Computed values

r2SCAN meta-GGA run on tantalum diboride (TaB2) in #191, neutral Ta monovacancy (V_{Ta}), referenced to elemental Ta (remark: not checked against measurements; the real crystal is probably full of vacancies, unlike this ideal one) finished: energy of formation = 0.1 eV
r2SCAN+rVV10 on rescaled r2SCAN geometries run on molybdenum monophosphide (MoP) in #187, neutral P monovacancy (V_{P}), referenced to elemental P (remark: not checked against measurements) finished: energy of formation = 3.3 eV
PBEsol on rescaled r2SCAN geometries run on AlTi2C in #194, neutral Ti monovacancy (V_{Ti}), after reconstruction, one Al atom transferred from its own sublattice to the Ti sublattice, pure titanium as the reference for the removed Ti (remark: not checked against measurements) finished: energy of formation = 4.5 eV
r2SCAN+rVV10 on rescaled r2SCAN geometries run on Ir in Fm-3m, neutral Ir vacancy (remark: not checked against measurements) finished: energy of formation = 1.8 eV